Computed values

monoclinic SnGeGaSb<sub>3</sub>Te<sub>8</sub> [Pm] (ε = +2.4% along [010], all other strain components zero) was studied in PBE+D3(BJ), where its average DOS within approximately ±0.4 eV of the Fermi level equals 0.415 states/eV per atom and its uniaxial stress (tension positive) equals 1.677 GPa.

Within PBEsol, HfW3Si8 [Cmmm] (remark: doubtful: the k-mesh, or the interpolation on it, may be too coarse) is found to have an average DOS within approximately ±0.4 eV of the Fermi level of 0.231 states/eV per atom.

hexagonal AlB<sub>5</sub>P<sub>6</sub> [P-62m] (under 4 GPa pressure) was studied in PBE+D3(BJ) (remark: doubtful), where its average DOS within approximately ±0.4 eV of the Fermi level equals 0.102 states/eV per atom.

Within AM05, trigonal PdCu<sub>7</sub>In<sub>4</sub> [P-3m1] is found to have an average DOS within approximately ±0.4 eV of the Fermi level of 0.231 states/eV per atom.

TaMo3S5Te3 [Pm] (-2.4% biaxial strain in the (001) plane) was studied in optB88-vdW, where its average DOS within approximately ±0.4 eV of the Fermi level equals 0.281 states/eV per atom.

Within PBEsol, cubic NbCo [Pm-3m] (+1% strain applied along the [111] axis) is found to have an average DOS within approximately ±0.4 eV of the Fermi level of 1.145 states/eV per atom, a maximum local spin moment of 1.127 Bohr magnetons, a strain energy E<sub>s</sub> of 0.555 meV atom⁻¹ and a uniaxial stress (tension positive) of 1.426 GPa.

Within LDA, trigonal Bi<sub>2</sub>Se [P-3m1] is found to have an average DOS within approximately ±0.4 eV of the Fermi level of 0.430 states/eV per atom.

orthorhombic Hf<sub>2</sub>WVO<sub>8</sub> [Cmmm] (+2% (100) biaxial strain) was studied in PBEsol, where its average DOS within approximately ±0.4 eV of the Fermi level equals 0.498 states/eV per atom, its spin polarisation in the vicinity of the Fermi level equals 59.58 %, its maximum local spin moment equals 1.738 Bohr magnetons, its strain energy E<sub>s</sub> equals 14.22 meV atom⁻¹ and its average in-plane normal stress (+ tensile, − compressive) equals 9.276 GPa.

Within PBE, tetragonal MnFePtNi<sub>9</sub> [P4mm] (+2% (110) biaxial strain) is found to have an average DOS within approximately ±0.4 eV of the Fermi level of 1.152 states/eV per atom, a spin polarisation in the vicinity of the Fermi level of -44.21 %, a maximum local spin moment of 3.429 Bohr magnetons, a strain energy E<sub>s</sub> of 10.52 meV atom⁻¹ and an average in-plane normal stress (+ tensile, − compressive) of 7.068 GPa.

Within PBEsol, monoclinic La<sub>2</sub>Mn<sub>3</sub>Ir<sub>3</sub>Ge<sub>4</sub> [P2/m] (+1.5% (001) biaxial strain) is found to have an average DOS within approximately ±0.4 eV of the Fermi level of 0.658 states/eV per atom, a spin polarisation in the vicinity of the Fermi level of -39.68 %, a maximum local spin moment of 2.582 Bohr magnetons and an average in-plane normal stress (+ tensile, − compressive) of 3.735 GPa.

Within LDA, monoclinic TiMoGe<sub>4</sub> [P2/c] (in the unit cell of TiMoSi<sub>4</sub>) is found to have an average DOS within approximately ±0.4 eV of the Fermi level of 0.432 states/eV per atom.

orthorhombic MoSnO<sub>4</sub> [Cmmm] (shear strain of +2.4% between the [010] and [100] directions) was studied in PBEsol, where its average DOS within approximately ±0.4 eV of the Fermi level equals 0.438 states/eV per atom and its maximum local spin moment equals 1.333 Bohr magnetons.

PtMo3Te8 [Pmm2] was studied in r2SCAN+SOC, where its average DOS within approximately ±0.4 eV of the Fermi level equals 0.372 states/eV per atom.

Within optB88-vdW, CaPb2 [P63/mmc] is found to have an average DOS within approximately ±0.4 eV of the Fermi level of 0.448 states/eV per atom and an ω<sub>max</sub>(Γ) of the simulation cell of 159.5 1/cm.

Within WC, monoclinic ordered PdGe<sub>0.25</sub>Si<sub>0.75</sub> [P2<sub>1</sub>] is found to have an average DOS within approximately ±0.4 eV of the Fermi level of 0.316 states/eV per atom.

TaW3S8 [Cm] (+1% biaxial strain in the (100) plane) was studied in PBE (remark: doubtful), where its average DOS within approximately ±0.4 eV of the Fermi level equals 0.221 states/eV per atom.